Computed values

Formula & Space group & Method & Volume [Å³ per atom] \\
\hline
Al2InGaO6 & R3, #146 & MACE-MPA-0+D3(BJ) (machine-learned potential) & 9.9 \\